1. gallium aluminum oxide (Ga2Al4O9) (space group C2/m, #12): the study of doping limits (r²SCAN, against HSE06's band edges) p-type dopability limit above the valence band edge 0.56 eV, n-type pinning energy below the CBM 0.72 eV
2. CuAu-ordered Ga2AsP (space group P-4m2), interstitial Be: the study of a defect in DD-RSH-CAM (with r²SCAN's lattice and size correction) donor level below the CBM (DD-RSH-CAM) 0.19 eV, DD-RSH-CAM depth of the defect's deepest level from the nearer band edge 0.58 eV